| formula | symmetry | method | result |
|---|---|---|---|
| Tl2AgCaCl5 | Cmc21 | r2SCAN+rVV10 | electric field gradient Vzz at Ag 7.51 ×10²¹ V/m²; asymmetry parameter of the electric field gradient at Ag 0.64; electric field gradient Vzz at Ca 0.91 ×10²¹ V/m²; asymmetry parameter of the electric field gradient at Ca 0.77; absolute value of the nuclear quadrupole coupling constant of calcium 0.899 MHz; highest zero-field quadrupole resonance frequency of the Ca nuclei 0.181 MHz |
| IrAuAc2O8 | P-1 | r2SCAN | me* (3° from [1−10]) 1.3 m₀; me* (8° from [110]) 1.6 m₀; conduction-band effective mass normal to the (001) plane 25 m₀ |
| C3H9AlCl3P | P21/m | r2SCAN+rVV10 shifted to the HSE06 gap | RI at 589 nm (11° from the c axis) 1.66; refractive index at 589 nm in a direction 12° from the a axis 1.67; index of refraction for b-polarized light (589 nm) 1.67 |
| Cu3PtO6 | R3 | r2SCAN | elastic stiffness C15 18.6 GPa |
| ULa2N4 | Pbam | r2SCAN | 5f-projected electron count per U site in the occupied bands 2.6; occupied U 5f band center relative to the valence band maximum -1.26 eV; 2p-projected electron count per N site in the occupied bands 3.8; occupied N 2p band center relative to the valence band maximum -1.80 eV |
| Cu3Ni2Sr | P6/mmm | r2SCAN | electric field gradient Vzz at Sr 6.16 ×10²¹ V/m²; asymmetry parameter of the electric field gradient at Sr 0.00; absolute value of the nuclear quadrupole coupling constant of strontium 45.4 MHz; highest zero-field quadrupole resonance frequency of the Sr nuclei 7.57 MHz; electric field gradient Vzz at Ni -1.76 ×10²¹ V/m²; asymmetry parameter of the electric field gradient at Ni 0.00 |
| ordered Cr2Ga0.5Al0.5 | P4/mmm | r2SCAN | real part of the relative permittivity at 633 nm 12; imaginary relative permittivity (2nk) at 633 nm 20 |
| AuAg6Mg | P4/mmm | r2SCAN | average QTAIM charge of Mg 1.57 e; average QTAIM charge of Ag -0.20 e; average QTAIM charge of Au -0.39 e |
| Na4In3AlS8 | R-3m | HSE06 | calculated bandgap energy 2.7 eV |
| Bi2Ca2Sr2S | I4/mmm | HSE06 | calculated bandgap energy 1.2 eV |
| InBS2 | R-3m | r2SCAN | calculated smallest direct band-gap energy Eg,dir 1.99 eV |
| VMnNaCl6 | P-31c | r2SCAN+U | valence-band effective DOS at 300 K 2.1e+20 cm^-3; ΔE to next VB (same spin) 0.00 eV; depth of the opposite-spin valence-band top below the VBM 1.10 eV |